Ti5C2N3 [R-3m], B substituting for C, 25% B
functional: DFT (LDA)
density of states within about 0.4 eV of the Fermi level: 0.348 states/eV per atom

Pd3Ni5Si2Ge6 [Pm]
functional: DFT (r2SCAN)
density of states within about 0.4 eV of the Fermi level: 0.319 states/eV per atom
energy of mixing from Pd4SiGe3 and Ni4SiGe3 in the P21/m structure: 29.32 meV/atom

Nb2TaCN2 [Immm]
functional: LDA (VWN)
density of states within about 0.4 eV of the Fermi level: 0.435 states/eV per atom

TaSiC2 [P6_3mc], As on the C site (As(C)) (next to 1 Si and 3 Ta), 1 in every 16 substituted
functional: DFT-PBE
density of states within about 0.4 eV of the Fermi level: 0.368 states/eV per atom

CuIrMo6 [P4/mmm], neutral antisite Ir on the Mo sublattice (Ir(Mo)) (next to 4 Cu and 8 Mo), 32-atom simulation cell
functional: LDA (VWN)
density of states within about 0.4 eV of the Fermi level: 0.850 states/eV per atom

CaC2-type LaC2
functional: AM05
density of states within about 0.4 eV of the Fermi level: 0.339 states/eV per atom

ordered Hf0.5Zr0.5N [P-6m2], P on the N site (P(N)), 1 in every 18 substituted
functional: DFT (LDA)
density of states within about 0.4 eV of the Fermi level: 0.250 states/eV per atom

Ni2CoRuGe4 [Pm], neutral vacancy on the Co sublattice (V(Co)) (site 1 of 2), 32-atom simulation cell
functional: DFT-PBEsol
density of states within about 0.4 eV of the Fermi level: 0.377 states/eV per atom

Fe2BaS3 [Cmcm]
functional: DFT-PBE
remark: doubtful
density of states within about 0.4 eV of the Fermi level: 0.657 states/eV per atom

CSi5 [C2/m]
functional: DFT-PBE
density of states within about 0.4 eV of the Fermi level: 0.075 states/eV per atom
shear modulus (Hill average): 74.06 GPa
Young's modulus (Hill average): 181.2 GPa
Poisson's ratio (Hill average): 0.223
Vickers hardness (empirical estimate): 11.18 GPa
longitudinal speed of sound in a polycrystal: 9.017 km/s

Al4CuNi3 [R-3m], Ga on the Al site (Ga(Al)) (14-fold site), dopant: Ga, 25%
functional: DFT-PBE
density of states within about 0.4 eV of the Fermi level: 0.335 states/eV per atom

TiScN2 [R-3m], neutral vacancy on the N sublattice (V(N)), 28-atom simulation cell
functional: DFT-PBE
density of states within about 0.4 eV of the Fermi level: 0.306 states/eV per atom

WNbSe4 [P-6m2], neutral Cu interstitial defect (Cu(i)), 24-atom simulation cell, -2.4% equibiaxial strain parallel to (0001)
functional: r²SCAN+rVV10
remark: doubtful
density of states within about 0.4 eV of the Fermi level: 0.276 states/eV per atom

AlNi [R-3m], Au on the Ni site (Au(Ni)), biaxial ε∥ = +1.6% in (0001) ({111} in cubic indices), 1/16 substitution
functional: DFT-PBEsol
density of states within about 0.4 eV of the Fermi level: 0.489 states/eV per atom

Pt3Hg [Pm-3m], Au substituting for Hg, 1 in 8
functional: DFT-PBEsol
density of states within about 0.4 eV of the Fermi level: 0.880 states/eV per atom

TiMoS4 [P-6m2], P substituting for S (next to 3 Mo), 1 in 16
functional: DFT (LDA)
density of states within about 0.4 eV of the Fermi level: 0.358 states/eV per atom